Simulation summary

Compound, Symmetry, Method, Unscreened plasma frequency [eV], RMS Fermi velocity [×10⁵ m/s], ρλ [×10⁻¹⁶ Ω m²], "ωp,min [eV]", Maximum plasma frequency [eV], ρ0λ along the best axis [×10⁻¹⁶ Ω m²]
Al5 Cu7 Zr1, Imm2, r2SCAN meta-GGA, 4.49, 6.42, 16.6, 3.92, 5.44, 11.2